DFT results

Q: What does PBEsol (partly with r²SCAN force constants) + T-matrix and Boltzmann transport give for Pt incorporated on the Si sublattice (Pt_Si) in zinc-blende GeSi (ordered structure, neutral charge state, defect concentration 1×10²⁰ cm⁻³) (remark: the same calculation in r2SCAN missed its lab check; may not be converged in the phonon mesh; rough, as its electronic state depends on the k-points; the real, disordered material conducts heat much less well; rough, as an atom is too loosely held to be harmonic; the force constants are rough)?
A: The lattice thermal conductivity at 300 K with defect scattering from the mass difference only is 39.7 W/(m K) and the lattice thermal conductivity κ_L at 300 K including only the force-constant perturbation of the defect is 23.6 W/(m K).

Q: What does PBEsol (partly with r²SCAN force constants) + T-matrix and Boltzmann transport give for Na on Hf's site in monoclinic HfO2 in P21/c (charge -3, no free-carrier scattering, 1e20 defects/cm³, averaged over directions) (remark: the same calculation in r2SCAN missed its lab check on dopants that give free carriers; the host's anharmonic force constants fit less well than usual)?
A: The lattice thermal conductivity at 300 K with defect scattering from the mass difference only is 12.3 W/(m K).

Task: estimate the PBEsol (partly with r²SCAN force constants) + T-matrix and Boltzmann transport result for Sc incorporated on the Si sublattice (Sc_Si) in 3C-SiC in F-43m ([defect] = 1×10²⁰ cm⁻³, q = -1, ignoring scattering from mobile carriers) (remark: the same calculation in r2SCAN missed its lab check on dopants that give free carriers; may not be converged in the phonon mesh; from a small supercell, whose images affect the defect strongly).
Answer: lattice thermal conductivity at 300 K with defect scattering from the mass difference only 369 W/(m K)

Task: estimate the r²SCAN + T-matrix and Boltzmann transport result for B on Si's site in beta-Si3N4 in P63/m (charge -1, no free-carrier scattering, 1e20 defects/cm³) (remark: this method missed its lab check on dopants that give free carriers; the defect's scattering is probably a little low; this method makes the pure crystal's conductivity far too high).
Answer: 300 K lattice thermal conductivity k_⊥c 123 W/(m K) and c-axis lattice thermal conductivity κ_L at 300 K 266 W/(m K)

Task: estimate the HSE06 (partly with r²SCAN force constants) + T-matrix and Boltzmann transport result for a H substitutional (H_C) in diamond (C) (q = -1, spin moment 2 μB, H relaxed off-site, without phonon-carrier scattering) (remark: the same calculation in r2SCAN missed its lab check on dopants that give free carriers; leaves out scattering by the defect's spin or reorientation; from a small supercell, whose images affect the defect strongly).
Answer: phonon thermal conductivity at 300 K and a defect density of 1 × 10¹⁷ cm⁻³ 2600 W/(m K), κ_L at 300 K with 1 × 10¹⁸ defects/cm³ 2510 W/(m K), lattice thermal conductivity (LTC) with 1 × 10^19 defects/cm^3 at T = 300 K 1920 W/(m K), 300 K lattice thermal conductivity at a defect density of 1E20 cm-3 896 W/(m K) and 300 K lattice thermal conductivity at a defect density of 1E21 cm-3 330 W/(m K)

Q: What does PBEsol (partly with r²SCAN force constants) + T-matrix and Boltzmann transport give for interstitial O in wurtzite AlN in P63mc (charge -2, no free-carrier scattering, 1e20 defects/cm³) (remark: the same calculation in r2SCAN missed its lab check on dopants that give free carriers; the defect's scattering is probably a little low)?
A: The 300 K lattice thermal conductivity k_⊥c is 100 W/(m K) and the c-axis lattice thermal conductivity κ_L at 300 K is 102 W/(m K).

Task: estimate the r²SCAN + T-matrix and Boltzmann transport result for Zn on Zr's site in monoclinic ZrO2 in P21/c (charge -2, no free-carrier scattering, averaged over directions) (remark: this method missed its lab check on dopants that give free carriers; the defect's scattering is probably a little low; the host's anharmonic force constants fit less well than usual).
Answer: phonon thermal conductivity at 300 K and a defect density of 1 × 10¹⁷ cm⁻³ 10.8 W/(m K), κ_L at 300 K with 1 × 10¹⁸ defects/cm³ 10.7 W/(m K), lattice thermal conductivity (LTC) with 1 × 10^19 defects/cm^3 at T = 300 K 10.4 W/(m K), 300 K lattice thermal conductivity at a defect density of 1E20 cm-3 8.55 W/(m K) and 300 K lattice thermal conductivity at a defect density of 1E21 cm-3 4.65 W/(m K)

Task: estimate the r²SCAN + T-matrix and Boltzmann transport result for Hf incorporated on the Al sublattice (Hf_Al) in α-Al2O3 (charge state +1, free-carrier scattering neglected, defect concentration 1 × 10²⁰ cm⁻³, directionally averaged) (remark: this method missed its lab check on dopants that give free carriers; may not be converged in the phonon mesh).
Answer: lattice thermal conductivity at 300 K with defect scattering from the mass difference only 28.0 W/(m K)